Computed values

MgS (P42/mnm) by r2SCAN => calculated largest gap near E$_F$ 4.080 eV, calculated energy gap between occupied and unoccupied states 4.080 eV
MgCdZn3O5 (Cm) by RS-DDH => calculated largest gap near E$_F$ 2.507 eV, calculated energy gap between occupied and unoccupied states 2.507 eV